Simulation summary

[r2SCAN-D4//PBE0-D3(BJ)] the gas-phase reaction Al(N(CH3)2)(C2H5)2 → AlH(C2H5)2 + CH3NCH2 (remark: not checked against measurements): enthalpy of reaction at 298 K = 190.9 kJ/mol
[r2SCAN-D4//PBE0-D3(BJ)] the gas-phase reaction Si(NEtMe)4 + H2S → Si(NEtMe)3(SH) + HNEtMe (remark: not checked against measurements): enthalpy of reaction at 298 K = -0.6 kJ/mol
[r2SCAN-D4//PBE0-D3(BJ)] the gas-phase reaction WCp2H2 → WCp2 + H2 (remark: not checked against measurements; spin-orbit coupling is treated only roughly): enthalpy of reaction at 298 K = 175.7 kJ/mol
[ωB97M-V//PBE0-D3(BJ)] the gas-phase reaction Ru(cymene)(tmm) → Ru(tmm) + cymene, cymene: p-cymene, tmm: trimethylenemethane (remark: not checked against measurements; unsure, as CCSD(T) disagrees): enthalpy of reaction at 298 K = 295.0 kJ/mol
[ωB97M-V//PBE0-D3(BJ)] gas-phase reaction BH2(OiPr) → BH + iPrOH (remark: not checked against measurements): enthalpy of reaction at 298 K = 500.6 kJ/mol, Gibbs free energy of reaction at 298 K and 1 bar = 456 kJ/mol, Gibbs free energy of reaction at 500 K and 1 bar = 424 kJ/mol, Gibbs free energy of reaction at 700 K and 1 bar = 392 kJ/mol
[r2SCAN-D4//PBE0-D3(BJ)] gas-phase reaction Y(OMe)3 + NH3 → Y(NH2)(OMe)2 + MeOH (remark: not checked against measurements): enthalpy of reaction at 298 K = 80.6 kJ/mol
[r2SCAN-D4//ωB97X-D3(BJ)] gas-phase protolysis WOCl4 + (CH3)3CNH2 → WO((CH3)3CNH)Cl3 + HCl (remark: the same calculation in ωB97M-V missed its lab check on transition metals' reaction enthalpies): ΔH_rxn at 298 K = -10.1 kJ/mol
[PW6B95-D3(BJ)//ωB97X-D3(BJ)] exchange reaction TiF4(g) + Zn(C2H5)2(g) → Ti(C2H5)F3(g) + Zn(C2H5)F(g) (remark: not checked against measurements): ΔH_rxn at 298 K = 58.8 kJ/mol